Task: estimate the r²SCAN+rVV10 result for Ga4CdP4S (space group R3m).
Answer: density 4.35 g/cm³, energy above competing phases 20 meV/atom and cohesive energy 3.62 eV/atom

Task: estimate the DFT-r2SCAN result for CdZn3Se4 (space group I-42m) (temperature: 300).
Answer: lattice thermal conductivity along c at 300 K by the Boltzmann equation in r2SCAN 7.94 W/(m K) and rise in the lattice thermal conductivity in r2SCAN at 300 K with one isotope of each element 2.7 %

Q: What does DFT-HSE06 give for Al2Te4O11 (space group Pc) (remark: without LO-TO splitting)?
A: The top optical phonon is 858 cm⁻¹.

Q: What does Boltzmann equation in r²SCAN give for Ca2LaRuO6 (space group Pc) (remark: without scattering by spins)?
A: The ratio of the best direction's lattice thermal conductivity to the worst's at 300 K by the Boltzmann equation in r2SCAN is 1.03, the lattice thermal conductivity in its worst direction at 300 K by the Boltzmann equation in r2SCAN is 2.12 W/(m K) and the mean lattice thermal conductivity in r2SCAN at 300 K is 2.16 W/(m K).

Q: What does DFT-r2SCAN give for Be3ZnTe4 (space group I-42m) (temperature: 300)?
A: The lattice thermal conductivity in its best direction at 300 K by the Boltzmann equation in r2SCAN is 22.32 W/(m K), the mean lattice thermal conductivity with one isotope of each element at 300 K by the Boltzmann equation in r2SCAN is 24.21 W/(m K), the share of the heat-carrying phonons' scattering that is by four-phonon collisions at 300 K by the Boltzmann equation in r2SCAN is 7.0 %, the free path beyond which half of the heat is carried at 300 K by the Boltzmann equation in r2SCAN is 151.7 nm, the lattice thermal conductivity along a at 300 K by the Boltzmann equation in r2SCAN is 22.32 W/(m K) and the lattice thermal conductivity along b at 300 K by the Boltzmann equation in r2SCAN is 22.32 W/(m K).

Q: What does r²SCAN+rVV10 give for Zr2P3S (space group P4mm)?
A: The density is 5.05 g/cm³, the energy above competing phases is 32 meV/atom, the cohesive energy is 5.56 eV/atom and the states at Fermi level is 0.18 per eV per atom.

Q: What does Boltzmann equation in the hybrid HSE06, with Zn's mass set to 24.3 give for ZnMg2As2 (space group P3m1) (temperature: 300, mass of: Zn, mass: 24.3)?
A: The share of the lattice thermal conductivity that is tunnelling between modes at 300 K by the Boltzmann equation in HSE06, with one element's mass changed is 11.69 %, the share of the heat-carrying phonons' scattering that is by four-phonon collisions at 300 K by the Boltzmann equation in HSE06, with one element's mass changed is 11.6 %, the free path beyond which half of the heat is carried at 300 K by the Boltzmann equation in HSE06, with one element's mass changed is 8.1 nm, the lattice thermal conductivity along a at 300 K by the Boltzmann equation in HSE06, with one element's mass changed is 2.11 W/(m K), the lattice thermal conductivity along b at 300 K by the Boltzmann equation in HSE06, with one element's mass changed is 2.11 W/(m K) and the lattice thermal conductivity along c at 300 K by the Boltzmann equation in HSE06, with one element's mass changed is 1.49 W/(m K).

Q: What does r²SCANh give for ordered In0.5Al0.5N (space group Pna21)?
A: The volume is 12.6 Å³ per atom.

Task: estimate the r²SCAN+rVV10, with independent particles result for CaPdIn2 (space group Cmcm).
Answer: film's extinction coefficient k at 193 nm 1.73, film's refractive index n at 193 nm 1.16 and thickness for an optical density of 3 at 193 nm 64 nm

Task: estimate the DFT-r2SCAN result for BiPtS (space group P213).
Answer: density 11.28 g/cm³, energy above competing phases 58 meV/atom, cohesive energy 3.98 eV/atom and states at Fermi level 0.48 per eV per atom

Task: estimate the DFT-r2SCAN result for HfScN2 (space group R-3m).
Answer: energy of formation -2.11 eV per atom

Q: What does DFT-r2SCAN give for tricesium monoxide (space group P63/mcm)?
A: The field gradient Vzz at O is -1.52 10²¹ V/m², the asymmetry η of the gradient at O is 0.00 and the quadrupole coupling of ¹⁷O is 0.94 MHz.